Calculated properties

r²SCAN+rVV10 shifted to the HSE06 gap gives C16H14Br2N2O2 in No. 14 a refractive index at 589 nm (at 33° from c) of 1.66, a refractive index at 589 nm (along b) of 1.81 and a refractive index at 589 nm (at 40° from a) of 2.08.
r²SCAN shifted to the HSE06 gap gives K2BaCeO4 in P2/m a refractive index at 589 nm (at 39° from c) of 1.80, a refractive index at 589 nm (along b) of 1.89 and a refractive index at 589 nm (at 19° from a) of 1.97.
r²SCAN shifted to the HSE06 gap + SOC gives NaScTe2 in R-3m a refractive index at 589 nm (across c) of 3.61 and a refractive index at 589 nm (along c) of 2.90.
r²SCAN+rVV10 shifted to the HSE06 gap gives C13H12N4O in P-1 a refractive index at 589 nm (at 17° from a) of 1.63, a refractive index at 589 nm (at 27° from b) of 1.94 and a refractive index at 589 nm (at 44° from c) of 2.16.
r²SCAN shifted to the HSE06 gap gives K2O4PtRb in No. 119 a refractive index at 589 nm (across c) of 2.79 and a refractive index at 589 nm (along c) of 1.88.
r²SCAN shifted to the HSE06 gap predicts that EuIO2Sb in No. 63 has a refractive index at 589 nm (along a) of 2.41, a refractive index at 589 nm (along b) of 2.35 and a refractive index at 589 nm (along c) of 2.38.
r²SCAN+rVV10 shifted to the HSE06 gap predicts that C8H21NO4S in No. 2 has a refractive index at 589 nm (at 40° from c) of 1.56, a refractive index at 589 nm (at 27° from b) of 1.56 and a refractive index at 589 nm (at 49° from a) of 1.57.
r²SCAN+rVV10 shifted to the HSE06 gap predicts that ORb2Se2Si in No. 12 has a refractive index at 589 nm (along b) of 1.79, a refractive index at 589 nm (at 59° from c) of 1.86 and a refractive index at 589 nm (at 19° from a) of 2.04.
r²SCAN shifted to the HSE06 gap gives AsCs2KO4 in No. 11 a refractive index at 589 nm (along b) of 1.66, a refractive index at 589 nm (at 19° from a) of 1.66 and a refractive index at 589 nm (at 17° from c) of 1.67.
r²SCAN shifted to the HSE06 gap gives As4Ga4HgS in No. 160 a refractive index at 589 nm (across c) of 3.57 and a refractive index at 589 nm (along c) of 3.74.
r²SCAN shifted to the HSE06 gap predicts that Li4Se4Si in No. 63 has a refractive index at 589 nm (along a) of 2.26, a refractive index at 589 nm (along b) of 2.21 and a refractive index at 589 nm (along c) of 2.24.
r²SCAN shifted to the HSE06 gap predicts that CsNaAgF6 in C2 has a refractive index at 589 nm (at 41° from c) of 1.68, a refractive index at 589 nm (along b) of 1.70 and a refractive index at 589 nm (at 40° from a) of 1.80.
r²SCAN+rVV10 shifted to the HSE06 gap gives VF5 in P212121 a refractive index at 589 nm (along a) of 1.81, a refractive index at 589 nm (along b) of 1.87 and a refractive index at 589 nm (along c) of 1.76.
r²SCAN+U shifted to the HSE06 gap predicts that ordered Na0.5Li0.5FeSi2O6 in No. 5 has a refractive index at 589 nm (perpendicular to the ab plane) of 1.76, a refractive index at 589 nm (along b) of 1.78 and a refractive index at 589 nm (along a) of 1.80.
r²SCAN shifted to the HSE06 gap predicts that BaInF5 in P212121 has a refractive index at 589 nm (along a) of 1.57, a refractive index at 589 nm (along b) of 1.57 and a refractive index at 589 nm (along c) of 1.59.
r²SCAN shifted to the HSE06 gap + SOC predicts that Pa2Pb3Se8 in No. 12 has a refractive index at 589 nm (nearly perpendicular to the ab plane) of 3.02, a refractive index at 589 nm (along b) of 3.50 and a refractive index at 589 nm (at 8° from a) of 3.94.
r²SCAN+rVV10 shifted to the HSE06 gap gives KNa3Ag2Sb2 in Pm a refractive index at 589 nm (along b) of 3.53, a refractive index at 589 nm (at 38° from c) of 3.24 and a refractive index at 589 nm (at 49° from a) of 5.02.
r²SCAN+U shifted to the HSE06 gap predicts that CoO6V2 in No. 15 has a refractive index at 589 nm (along c) of 2.17, a refractive index at 589 nm (perpendicular to the bc plane) of 2.34 and a refractive index at 589 nm (along b) of 2.35.
r²SCAN shifted to the HSE06 gap gives BaLi2S4Sn in No. 121 a refractive index at 589 nm (across c) of 2.25 and a refractive index at 589 nm (along c) of 2.23.
r²SCAN+U shifted to the HSE06 gap predicts that Ga2MnMoO8 in No. 65 has a refractive index at 589 nm (along a) of 2.78, a refractive index at 589 nm (along b) of 2.45 and a refractive index at 589 nm (along c) of 2.81.
r²SCAN shifted to the HSE06 gap predicts that BaNpTcO6 in P312 has a refractive index at 589 nm (across c) of 2.57 and a refractive index at 589 nm (along c) of 2.04.
r²SCAN+U+rVV10 shifted to the HSE06 gap gives Mn3NiO8 in No. 166 a refractive index at 589 nm (across c) of 2.99 and a refractive index at 589 nm (along c) of 2.33.
r²SCAN shifted to the HSE06 gap predicts that Ba2CuLiP2 in No. 187 has a refractive index at 589 nm (across c) of 4.24 and a refractive index at 589 nm (along c) of 3.74.
r²SCAN+rVV10 shifted to the HSE06 gap predicts that Bi2TeSe2 in R3m has a refractive index at 589 nm (across c) of 6.23 and a refractive index at 589 nm (along c) of 5.25.
r²SCAN shifted to the HSE06 gap predicts that I2O6Pb in No. 14 has a refractive index at 589 nm (perpendicular to the ab plane) of 2.08, a refractive index at 589 nm (along a) of 2.19 and a refractive index at 589 nm (along b) of 2.19.
r²SCAN+rVV10 shifted to the HSE06 gap predicts that Ge3I2Se2 in No. 12 has a refractive index at 589 nm (nearly perpendicular to the ab plane) of 4.09, a refractive index at 589 nm (along b) of 5.85 and a refractive index at 589 nm (at 8° from a) of 5.89.
r²SCAN shifted to the HSE06 gap gives CsO8Tl5 in No. 12 a refractive index at 589 nm (at 51° from a) of 2.63, a refractive index at 589 nm (along b) of 2.64 and a refractive index at 589 nm (at 37° from c) of 2.68.
r²SCAN+rVV10 shifted to the HSE06 gap gives Br8Ca2KNp in No. 10 a refractive index at 589 nm (at 19° from c) of 1.73, a refractive index at 589 nm (along b) of 1.75 and a refractive index at 589 nm (at 19° from a) of 1.77.
r²SCAN+U shifted to the HSE06 gap gives FeO7P2Pb in No. 14 a refractive index at 589 nm (along b) of 1.82, a refractive index at 589 nm (nearly perpendicular to the ab plane) of 1.83 and a refractive index at 589 nm (at 8° from a) of 1.84.
r²SCAN+rVV10 shifted to the HSE06 gap gives LiPSe4Tl2 in No. 82 a refractive index at 589 nm (across c) of 3.01 and a refractive index at 589 nm (along c) of 2.90.
r²SCAN+rVV10 shifted to the HSE06 gap gives C16H18Br2N2Zn in No. 11 a refractive index at 589 nm (along b) of 1.64, a refractive index at 589 nm (at 27° from a) of 1.87 and a refractive index at 589 nm (at 20° from c) of 2.31.
r²SCAN shifted to the HSE06 gap predicts that SrHfSi2O7 in C2 has a refractive index at 589 nm (at 5° from c) of 1.72, a refractive index at 589 nm (along b) of 1.75 and a refractive index at 589 nm (nearly perpendicular to the bc plane) of 1.77.